Calculated properties

- Hf$_2$ReAg (P4/mmm, tetragonal): anisotropic Eliashberg theory in PBEsol T$_c$ obtained by solving the anisotropic Eliashberg equations 0.4 K
- RuSn$_2$ (I4/mcm, tetragonal): anisotropic Eliashberg theory in PBEsol T$_c$ obtained by solving the anisotropic Eliashberg equations 2.9 K